beta-silicon nitride, H–P defect pair (H_i–P_Si), net magnetization 1 μB (q = -1), 0 μB (q = -2) / HISS (remark: it has rearranged away from the named sites; one charge is never the lowest (negative U); such barriers missed their lab check, and real ones can be far lower) / classical capture barrier from the configuration-coordinate curves (electron capture at charge -1): 0.13 eV / Marcus capture barrier (electron capture at charge -1): 0.06 eV / Marcus capture barrier (hole capture at charge -2): 2.16 eV
zinc-blende Si0.5Ge0.5 (F-43m), Si-site vacancy (V_Si), ordered alloy, total magnetic moment 1 μB for q = +1 and 0 μB for q = 0 / DD-r²SCAN (remark: the spin is unsure; a lower electronic state was found; from an extrapolated curve; such barriers missed their lab check, and real ones can be far lower) / classical capture barrier from the configuration-coordinate curves (hole capture at charge 0): 0.00 eV / Marcus capture barrier (hole capture at charge 0): 0.00 eV
wurtzite gallium(III) nitride (P6_3mc), substitutional Pd on the Ga site (Pd_Ga), net magnetization 2 μB (q = -1), 1 μB (q = -2) / HSE (remark: from an extrapolated curve; such barriers missed their lab check, and real ones can be far lower) / classical capture barrier from the configuration-coordinate curves (hole capture at charge -2): 2.44 eV
monoclinic gallium(III) oxide, N at an interstitial site (N_i), total magnetization (μB): 0 for q = +3, 1 for q = +2, metastable minimum for q = +3 / HISS (remark: the same atoms are lower as another defect; the host also self-traps holes; such barriers missed their lab check, and real ones can be far lower) / classical capture barrier from the configuration-coordinate curves (hole capture at charge +2): 0.00 eV / Marcus capture barrier (hole capture at charge +2): 0.00 eV